Calculated properties

## Ti₃NSe (Cmcm), (110) facet, 6.1 Å film
r²SCAN results
mean distance to the closest neighbouring atom: 2.112 Å
slab thickness d between the centres of the outermost atoms: 5.399 Å
minimum interatomic distance: 1.966 Å

## SnGe₂ (I4̄m2)
HSE06 results
density of states within about 0.4 eV of the Fermi energy: 0.028 states/eV per atom

## ordered InSe₀.₅S₀.₅ (P2/m), (100) facet, 13.9 Å film
HSE03+SOC results
work function Φ: 5.54 eV

## LaPd4In2 (I4/mmm), (101) surface, 8.7 Å film
r2SCAN+SOC results
work function Φ: 4.41 eV

## TiVMo₂N₄ (P6̄m2)
TM results
remark: doubtful: it includes the strain energy of another functional's geometry
formation energy: -0.98 eV per atom

## Sr₂YSbO₆ (R3̄)
SevenNet-l3i5+D3(BJ) (machine-learned potential) results
remark: doubtful: the cell is unstable against strain in DFT
elastic modulus C11: 229.1 GPa
elastic modulus C12: 116.9 GPa
elastic modulus C13: 84.27 GPa
elastic modulus C33: 202.1 GPa
elastic modulus C44: 17.02 GPa

## IrPtNi₂Al₄ (Cm)
vdW-DF-C09 results
density of states within about 0.4 eV of the Fermi energy: 0.435 states/eV per atom

## IrGeSe (P2₁), (001) facet, 14.2 Å film
PET-OMAD-S (machine-learned potential) results
surface energy σ: 1.03 J/m^2

## Ba₂LaTaO₆ (R3̄), K on the La site, 1 in 4
PBEsol results
total spin magnetic moment of the cell: 2 Bohr magnetons
largest on-site spin moment: 0.133 Bohr magnetons

## SrCuGe (P4/nmm), Li on the Cu site, 1 in 8
r²SCAN results
density of states within about 0.4 eV of the Fermi energy: 0.489 states/eV per atom

## TiVN (P3m1), (112̄0) facet, 5.8 Å film
PBEsol+SOC results
surface energy σ: 3.06 J/m^2

## Au4In7Bi (P-43m), neutral In vacancy (site 2 of 3), 24-atom cell, from the pure elements
r²SCAN results
ΔE_f: 1.02 eV